Simulation summary

| crystal | space group | system | theory | remark | result | experiment |
|---|---|---|---|---|---|---|
| Mn5Ge | - | (100)-oriented film, about 7 Å thick | DFT-PBEsol | doubtful | lattice constant a 3.692 Å; lattice constant b 9.720 Å; mean distance to the nearest neighbour 2.358 Å; height between the outermost atoms 6.026 Å | - |
| Ta3Ti2VC6 | P-1 | W substituting for Ta (site 2 of 2), 1 in 6 | DFT (r2SCAN) | - | lattice constant a 3.092 Å; lattice constant b 5.334 Å; lattice constant c 8.149 Å; mean distance from the doped site to its 6 nearest neighbours 2.178 Å; change in volume per atom -0.726 % | - |
| Ni3PdCo4 | C2/m | - | DFT (r2SCAN) | - | lattice constant a 16.41 Å; lattice constant b 2.522 Å; lattice constant c 4.373 Å; density 9.547 g/cm³; mean distance to the nearest neighbour 2.448 Å; β of the conventional cell 95.20 ° | - |
| Sn2InCu2Ag3 | Pm | point defect Au_Ag (next to 2 Ag, 4 Cu, 2 In and 3 Sn), 1 in 12 | DFT (r2SCAN) | - | lattice constant a 5.986 Å; lattice constant b 4.310 Å; lattice constant c 5.885 Å; change in volume per atom 1.016 % | - |
| YLa2Mg5 | C2/m | - | DFT-PBEsol | - | lattice constant a 7.279 Å; lattice constant b 7.289 Å; lattice constant c 8.906 Å | - |
| Mo4W3HfN8 | Pm | point defect C_N (site 2 of 8), 1 in 16 | DFT (r2SCAN) | - | lattice constant a 5.042 Å; lattice constant b 2.883 Å; lattice constant c 11.37 Å; mean distance from the doped site to its 6 nearest neighbours 2.205 Å; change in volume per atom 0.388 % | - |
| InAg2 | Pnma | - | DFT (r2SCAN) | - | lattice constant a 6.007 Å; lattice constant b 4.245 Å; lattice constant c 8.878 Å; density 9.700 g/cm³; mean distance to the nearest neighbour 2.932 Å; shortest distance between two atoms 2.918 Å | - |
| RhRu5Ta6 | - | (100)-oriented film, about 12 Å thick ({110} on the underlying tetragonal axes) | DFT-PBEsol | - | lattice constant a 4.282 Å; lattice constant b 6.972 Å; mean distance to the nearest neighbour 2.624 Å; height between the outermost atoms 10.53 Å | - |
| V6RhSi | Pm-3 | - | DFT (r2SCAN) | - | lattice constant a 4.713 Å | - |
| W4TiSi10 | I4/mmm | - | DFT (r2SCAN) | - | lattice constant a 3.204 Å; lattice constant c 39.48 Å | - |
| Al2Pd7Sr3 | C2/m | - | DFT (r2SCAN) | - | lattice constant a 9.832 Å; lattice constant b 5.676 Å; lattice constant c 9.004 Å | - |
| ZnPd7Sb2As2 | C2/m | point defect In_Zn, 1 in 4 | DFT-PBEsol | - | lattice constant a 5.448 Å; lattice constant b 5.446 Å; lattice constant c 15.22 Å; mean distance from the doped site to its 12 nearest neighbours 2.791 Å; change in volume per atom 0.749 % | - |
| Hf2S3Se | P3m1 | - | r2SCAN+D3(BJ) | - | lattice constant a 3.652 Å; lattice constant c 11.91 Å | - |
| ZnLa2Mg | P4/mmm | - | DFT (r2SCAN) | - | lattice constant a 3.836 Å; lattice constant c 7.843 Å; density 5.287 g/cm³; mean distance to the nearest neighbour 3.288 Å; shortest distance between two atoms 3.224 Å | - |
| Cd3MgS2Se2 | Amm2 | point defect Te_Se, 1 in 8 | DFT (r2SCAN) | - | lattice constant a 4.231 Å; lattice constant b 8.474 Å; lattice constant c 11.94 Å; mean distance from the doped site to its 4 nearest neighbours 2.770 Å; change in volume per atom 1.386 % | - |
| Al7Cu2Co5 | P4/mmm | point defect Ir_Co (site 2 of 3), 10% Ir | DFT-PBEsol | - | lattice constant a 2.839 Å; lattice constant c 20.63 Å; mean distance from the doped site to its 8 nearest neighbours 2.517 Å; change in volume per atom 1.534 % | - |
| orthorhombic LaScO3 | Pnma | P substituting for O (5-fold site), 8.33% P | hybrid DFT (HSE06) | - | lattice constant a 5.967 Å; lattice constant b 8.209 Å; lattice constant c 5.803 Å; mean distance from the doped site to its 2 nearest neighbours 2.464 Å; change in volume per atom 7.034 % | - |
| AlTa2C MAX phase | P6_3/mmc | point defect Co_Al, 1 in 8 | DFT (r2SCAN) | - | lattice constant a 3.074 Å; lattice constant c 13.90 Å; mean distance from the doped site to its 12 nearest neighbours 2.946 Å; change in volume per atom -0.427 % | - |
| InAl5P3Sb3 | P3m1 | Pb substituting for In, 1 in 4 | DFT (r2SCAN) | - | lattice constant a 4.138 Å; lattice constant c 20.67 Å; mean distance from the doped site to its 4 nearest neighbours 2.891 Å; change in volume per atom -0.348 % | - |
| Ni2PdSc | P4/mmm | - | DFT-PBEsol | - | lattice constant a 3.773 Å; lattice constant c 3.730 Å | - |
| rutile germania | P4_2/mnm | point defect Rh_Ge, 1 in 8 | DFT (r2SCAN) | - | lattice constant a 4.420 Å; lattice constant c 2.905 Å; mean distance from the doped site to its 6 nearest neighbours 1.959 Å; change in volume per atom 1.652 % | - |
| Cu4I3Cl | P-43m | - | DFT (r2SCAN) | - | lattice constant a 5.864 Å | - |
| Zn4S2SeTe | I-4 | point defect Sb_Se, 1 in 5 | hybrid DFT (HSE06) | - | lattice constant a 5.720 Å; lattice constant c 11.27 Å; mean distance from the doped site to its 4 nearest neighbours 2.623 Å; change in volume per atom 1.141 % | - |
| Cu7Cr | Fm-3m | point defect Li_Cu (next to 2 Cr and 10 Cu), 1 in 28 | DFT (r2SCAN) | - | lattice constant a 7.266 Å; mean distance from the doped site to its 12 nearest neighbours 2.582 Å; change in volume per atom 0.259 % | - |
| In8PAs7 | Pm | - | DFT (r2SCAN) | - | lattice constant a 7.448 Å; lattice constant b 4.303 Å; lattice constant c 14.26 Å | - |
| scandium(III) telluride | Immm | - | hybrid DFT (HSE06) | - | lattice constant a 4.092 Å; lattice constant b 5.837 Å; lattice constant c 12.79 Å; density 5.137 g/cm³; mean distance to the nearest neighbour 2.901 Å; shortest distance between two atoms 2.899 Å | Sc2Te3 (hexagonal): density 5.29 g/cm³ (298 K) |
| BaNi4O8 | R-3m | Co substituting for Ni (site 1 of 2), 6.25% Co | DFT-PBEsol | - | lattice constant a 5.651 Å; lattice constant c 18.51 Å; mean distance from the doped site to its 6 nearest neighbours 1.875 Å; change in volume per atom -0.477 % | - |
| LaZrNi8B2 | P6/mmm | Cu substituting for Ni (12-fold site), 1 in 24 | DFT (r2SCAN) | - | lattice constant a 4.931 Å; lattice constant c 6.967 Å; mean distance from the doped site to its 2 nearest neighbours 2.087 Å; change in volume per atom 0.400 % | - |
| Ag4BaAs2 | P4_2/mnm | point defect Se_As, 1 in 8 | DFT (r2SCAN) | - | lattice constant a 8.325 Å; lattice constant c 4.383 Å; mean distance from the doped site to its 6 nearest neighbours 2.889 Å; change in volume per atom 0.736 % | - |
| Cu2CdSnTe4 | I-42m | Ca substituting for Cu, 1 in 8 | DFT (r2SCAN) | - | lattice constant a 6.342 Å; lattice constant c 12.56 Å; mean distance from the doped site to its 4 nearest neighbours 2.993 Å; change in volume per atom 4.411 % | - |
| CuPt2 | Cmcm | - | DFT (r2SCAN) | - | lattice constant a 3.783 Å; lattice constant b 11.57 Å; lattice constant c 3.882 Å; density 17.74 g/cm³; mean distance to the nearest neighbour 2.660 Å; shortest distance between two atoms 2.649 Å | - |
| zinc titanium nitride | I-42d | point defect C_N, 1 in 16 | hybrid DFT (HSE06) | - | lattice constant a 4.597 Å; lattice constant c 9.145 Å; mean distance from the doped site to its 4 nearest neighbours 2.052 Å; change in volume per atom 0.799 % | - |